DFT (PBE) predicts that C_B (next to 2 B) in B2CoNi in No. 38 (8.33% C-doped) (remark: doubtful: the average over energy may be far from the value at the Fermi level itself, and can even change the other way) has a density of states N(E) averaged over approximately EF ± 0.4 eV of 0.465 states/eV per atom.
PBE+D3(BJ) predicts that MoReS2Te2 in No. 156 has a density of states N(E) averaged over approximately EF ± 0.4 eV of 0.417 states/eV per atom.